Computed values

[EAM (force field)] CuNiPt (#156): elastic constant C44 = 47.09 GPa, maximum phonon frequency at Γ (simulation cell) = 264.8 1/cm
[MACE-MPA-0 (machine-learned potential)] Zn4Ni3Mn (#123): elastic constant C44 = 108.0 GPa, maximum phonon frequency at Γ (simulation cell) = 236.0 1/cm, Poisson's ratio (Hill) = 0.314, isotropic aggregate VP = 5.000 km s⁻¹, isotropic aggregate VS = 2.606 km s⁻¹, ΘD (elastic) = 374.6 K
[PET-OMat-S (machine-learned potential)] Mg3SSe2 (#119): elastic constant C44 = 23.18 GPa, maximum phonon frequency at Γ (simulation cell) = 342.6 1/cm, Poisson's ratio (Hill) = 0.346, isotropic aggregate VP = 4.960 km s⁻¹, isotropic aggregate VS = 2.407 km s⁻¹, ΘD (elastic) = 273.1 K
[MACE-MPA-0+D3(BJ) (machine-learned potential)] Ta2LiNaO6 (#146): elastic constant C44 = 78.32 GPa, maximum phonon frequency at Γ (simulation cell) = 931.9 1/cm, Poisson's ratio (Hill) = 0.238, isotropic aggregate VP = 5.689 km s⁻¹, isotropic aggregate VS = 3.337 km s⁻¹, ΘD (elastic) = 489.3 K
[MACE-MPA-0 (machine-learned potential)] NiMnCo4Fe2 (#123), m/n superlattice, m = 1, n = 1: elastic constant C44 = 117.1 GPa, Poisson's ratio (Hill) = 0.295, isotropic aggregate VP = 5.223 km s⁻¹, isotropic aggregate VS = 2.816 km s⁻¹, ΘD (elastic) = 418.3 K
[MACE-MPA-0 (machine-learned potential)] GdScO3 (P-3m1), 2 + 2 superlattice: elastic constant C44 = 84.34 GPa
[SevenNet-l3i5 (machine-learned potential)] Ni2CrTiSb2 (#160): elastic constant C44 = 51.82 GPa, maximum phonon frequency at Γ (simulation cell) = 225.3 1/cm
[MACE-MPA-0 (machine-learned potential)] Ti2Hf2CN (#119), m/n superlattice, m = 1, n = 1: elastic constant C44 = 92.38 GPa, maximum phonon frequency at Γ (simulation cell) = 585.1 1/cm